DFT results

AlYCl6 (C2, monoclinic) (biaxially strained by +2% in the (001) plane) was studied in r²SCAN+D3(BJ), where its strain energy equals 3.421 meV/atom and its average of the two in-plane principal stresses (tension taken as positive) equals 1.228 GPa. Al4Cu2Ir (Cmmm, orthorhombic) was studied in HSEsol, where its cell volume per atom equals 14.2 A^3/atom. Within GGA-PBEsol, BiMnLi (P4/nmm, tetragonal) (remark: not the ground state) is found to have an enthalpy of formation of 0.14 eV per atom. MnPt4Pd3 (I4/mmm) was studied in DFT-LDA, where its DOS within ~0.2 eV of EF equals 1.293 states/eV per atom, its spin polarization near the Fermi level equals 16.66 % and its maximum atom-resolved spin moment equals 3.532 μB. CrSbF6 (R-3) was studied in r²SCAN, where its total magnetic moment per atom equals 0.38 μ_B/atom. Within SevenNet-0 (machine-learned potential), Ni7Pt5 (Cm, monoclinic) is found to have a VRH shear modulus G of 58.84 GPa, a VRH-averaged elastic modulus E of 162.0 GPa, a Poisson's ratio νH in the Hill approximation of 0.376, a longitudinal acoustic velocity (polycrystalline average) of 4.473 km s⁻¹, an aggregate shear-wave velocity VS of 1.992 km s⁻¹ and a Debye temperature (elastic) of 285.0 K. orthorhombic molybdic oxide was studied in rev-vdW-DF2, where its directionally averaged hole effective mass (harmonic mean) equals 1.663 m0. Fe3Si (triiron silicide) (Fm-3m, cubic) (+2.4% [001] uniaxial strain) was studied in PBEsol+DMFT, where its maximum PM-phase persistent d-shell moment equals 2.294 μB and its maximum instantaneous local moment of a d shell equals 2.574 μB.